Calculated properties

With r2SCAN shifted to the HSE06 gap, we obtain for Na2Ag3OsO6 in C2/m a n∞ of 3.06, a high-frequency dielectric constant of 9.39, a refractive index at a wavelength of 589 nm of 2.65, a Δn (long-wavelength limit) of 1.125, an optical anisotropy Δn (589 nm) of 1.306 and a direct absorption edge (α = 1 μm⁻¹) of 1.32 eV.
Calculations on BaAg2SiTe2S2 in C2 with r2SCAN+rVV10 shifted to the HSE06 gap yield a n∞ of 2.64, a high-frequency dielectric constant of 6.94, a refractive index at a wavelength of 589 nm of 2.90, a Δn (long-wavelength limit) of 0.157, an optical anisotropy Δn (589 nm) of 0.219 and a direct absorption edge (α = 1 μm⁻¹) of 2.42 eV.